| compound | method | interfacial spacing d [Å] |
|---|---|---|
| palladium(111)/rutile-structured titanium dioxide (101) interface | r2SCAN+rVV10 | 1.91 |
| cadmium(0001)/calcium fluoride (111) interface | r2SCAN+rVV10 | 2.92 |
| aluminum(001)/potassium magnesium fluoride (110) interface | r2SCAN+rVV10 | 1.94 |
| ruthenium aluminide (110)/magnesium oxide (110) interface | r2SCAN+rVV10 | 2.21 |
| nickel(111)/scandium oxide (110) interface | r2SCAN+rVV10 | 1.74 |
| potassium(110)/titanium carbide (110) interface | r2SCAN+rVV10 | 2.40 |
| platinum(111)/sodium tantalate (120) interface | r2SCAN+rVV10 | 1.87 |
| copper(001)/yttrium orthoaluminate (100) interface | r2SCAN+rVV10 | 1.89 |
| titanium nitride (001)/Ti-terminated calcium titanate (010) interface | r2SCAN+rVV10 | 1.86 |
| Cu3Au(111) on Ti-ended PbTiO3(100) (tetragonal perovskite structure) | r2SCAN+rVV10 | 2.36 |
| Ir(111) on YVO4(110) (zircon structure) | r2SCAN+rVV10 | 1.81 |
| Pd(111) on Hf-ended SrHfO3(101) (orthorhombic perovskite structure) | r2SCAN+rVV10 | 2.16 |
| Rh(111) on Ta2C(01−11) (anti-CdI2 structure) | r2SCAN+rVV10 | 2.08 |
| zinc(0001)/hafnium silicate (100) interface | r2SCAN+rVV10 | 2.45 |
| platinum(001)/Al-terminated lithium aluminate (101) interface | r2SCAN+rVV10 | 1.75 |
| Ag(111) on PbWO4(101) (scheelite structure) | r2SCAN+rVV10 | 2.43 |
| barium(110)/magnesium silicon nitride (100) interface | r2SCAN+rVV10 | 2.13 |
| titanium aluminide (101)/nickel disilicide (110) interface | r2SCAN+rVV10 | 2.12 |
| iridium(001)/lanthanum scandate (100) interface | r2SCAN+rVV10 | 1.58 |
| indium(101)/magnesium gallate (001) interface | r2SCAN+rVV10 | 2.77 |
| tin(100)/baddeleyite-structured hafnium oxide (001) interface | r2SCAN+rVV10 | 2.15 |
| CuPd(110)/yttrium orthovanadate (100) interface | r2SCAN+rVV10 | 1.82 |
| Pt₃Sn(111)/Pb-terminated lead titanate (100) interface | r2SCAN+rVV10 | 2.75 |
| CuZn(110)/lanthanum gallate (100) interface | r2SCAN+rVV10 | 2.43 |
| gold(001)/scandium oxide (110) interface | r2SCAN+rVV10 | 2.19 |
| Ru(0001) on PbWO4(101) (scheelite structure) | r2SCAN+rVV10 | 2.04 |
| potassium(110)/gallium nitride (101̄0) interface | r2SCAN+rVV10 | 2.05 |
| cobalt(0001)/strontium molybdate (001) interface | r2SCAN+rVV10 | 1.54 |
| gold(111)/tantalum pentoxide (100) interface | r2SCAN+rVV10 | 2.52 |
| cobalt(0001)/bismuth oxychloride (001) interface | r2SCAN+rVV10 | 2.49 |
| Cu₃Au(111)/barium sulfate (100) interface | r2SCAN+rVV10 | 1.70 |
| chromium(110)/magnesium fluoride (101) interface | r2SCAN+rVV10 | 1.92 |